Computed values

Q: What does revPBE+D3(BJ) give for a neutral C_i center in Au (No. 139) (biaxially strained by +1.6% in the (001) plane, cell of 27 atoms)?
A: The electronic density of states near the Fermi level (within about 0.4 eV) is 0.320 states/eV per atom.

Q: What does LDA give for an As_Si center in VSi2 (No. 151) (site fraction 1/18)?
A: The electronic density of states near the Fermi level (within about 0.4 eV) is 0.468 states/eV per atom.

Q: What does PBE give for a neutral H_i center in Al2Cu (No. 164) (biaxial ε∥ = +2% in (0001) ({111} in cubic indices), 27 atoms/cell)?
A: The electronic density of states near the Fermi level (within about 0.4 eV) is 0.274 states/eV per atom.

Q: What does PBEsol give for a Mn_Hf center in Cu3Au-type HfIr3 (site fraction 1/8)?
A: The electronic density of states near the Fermi level (within about 0.4 eV) is 0.703 states/eV per atom.

Q: What does PBE give for a Zr_Hf center in HfN (No. 194) (biaxial ε∥ = -3% on (0001), 5.56% Zr)?
A: The electronic density of states near the Fermi level (within about 0.4 eV) is 0.275 states/eV per atom.

Task: estimate the r2SCAN result for an Al_Sn center in β-Sn (No. 141) (dopant: Al, 12.5%).
Answer: electronic density of states near the Fermi level (within about 0.4 eV) 0.459 states/eV per atom

Q: What does r2SCAN give for rock-salt TiN (Fm-3m) (remark: doubtful: the k-mesh, or the interpolation on it, may be too coarse)?
A: The electronic density of states near the Fermi level (within about 0.4 eV) is 0.405 states/eV per atom.

Task: estimate the PBEsol result for beta-BaZn2P2.
Answer: electronic density of states near the Fermi level (within about 0.4 eV) 0.091 states/eV per atom

Task: estimate the PBE result for a neutral Co vacancy in Fe3Co2Ni (Cmmm) (24-atom cell).
Answer: electronic density of states near the Fermi level (within about 0.4 eV) 0.919 states/eV per atom, spin polarization near the Fermi level -65.90 %, total spin moment per cell 47.57 μB and highest spin moment of any atom 2.787 μB

Q: What does PBEsol give for a C_N center (next to 3 Nb and 3 Ta) in TaNb2N3 (No. 8) (site fraction 1/18) (remark: doubtful)?
A: The electronic density of states near the Fermi level (within about 0.4 eV) is 0.175 states/eV per atom.

Task: estimate the PBE result for a Ta_Zr center in C15 ZrFe2 (dopant: Ta, 12.5%).
Answer: electronic density of states near the Fermi level (within about 0.4 eV) 0.867 states/eV per atom, spin polarization near the Fermi level -13.74 %, total spin moment per cell 24.52 μB and highest spin moment of any atom 1.891 μB

Q: What does PBE give for MoSiC2 (No. 156)?
A: The electronic density of states near the Fermi level (within about 0.4 eV) is 0.482 states/eV per atom.

Task: estimate the PBE result for Cs2TiPS (No. 10).
Answer: electronic density of states near the Fermi level (within about 0.4 eV) 0.644 states/eV per atom, spin polarization near the Fermi level 42.06 % and highest spin moment of any atom 1.022 μB

Task: estimate the optB86b-vdW result for Cd substituting for In (site 3 of 3) in PtHgIn (P3m1) (1 in 12).
Answer: electronic density of states near the Fermi level (within about 0.4 eV) 0.386 states/eV per atom

Task: estimate the rev-vdW-DF2 result for Zn substituting for As in RhNiAs (P4/nmm) (25% Zn) (remark: doubtful).
Answer: electronic density of states near the Fermi level (within about 0.4 eV) 0.638 states/eV per atom

Q: What does LAK give for a neutral Li interstitial in 9R Li (R-3m) (48-atom cell)?
A: The electronic density of states near the Fermi level (within about 0.4 eV) is 0.383 states/eV per atom.

Q: What does LDA give for Hf2ZrNbO8 (No. 21)?
A: The electronic density of states near the Fermi level (within about 0.4 eV) is 0.304 states/eV per atom.

Task: estimate the r2SCAN result for a Si_Al center (next to 8 Al and 4 Cu) in CuAl3 (No. 12) (site fraction 1/27).
Answer: electronic density of states near the Fermi level (within about 0.4 eV) 0.318 states/eV per atom

Q: What does PBEsol give for ZrTiCoSi2 (No. 119)?
A: The electronic density of states near the Fermi level (within about 0.4 eV) is 0.859 states/eV per atom, the spin polarization near the Fermi level is 19.81 % and the highest spin moment of any atom is 0.604 μB.

Task: estimate the RPBE result for GeCSi6 (No. 8).
Answer: electronic density of states near the Fermi level (within about 0.4 eV) 0.046 states/eV per atom

Task: estimate the SCAN result for a Bi_Te center (site 2 of 4) in MoTe2 (No. 11) (dopant: Bi, 12.5%).
Answer: electronic density of states near the Fermi level (within about 0.4 eV) 0.369 states/eV per atom

Q: What does PBEsol+D3(BJ) give for SrAlGa3 (No. 119)?
A: The electronic density of states near the Fermi level (within about 0.4 eV) is 0.282 states/eV per atom.

Q: What does r²SCAN+rVV10 give for a neutral W_i center in NbW2MoS8 (No. 187) (36-atom supercell) (remark: doubtful: the cells may differ in a second way, such as a distortion that only some of them made, so their differences needn't come from the stated change)?
A: The electronic density of states near the Fermi level (within about 0.4 eV) is 0.351 states/eV per atom.

Q: What does PBEsol give for a Sb_Zr center in a sheet of TiZrNTe2 (site fraction 1/7)?
A: The electronic density of states near the Fermi level (within about 0.4 eV) is 0.456 states/eV per atom.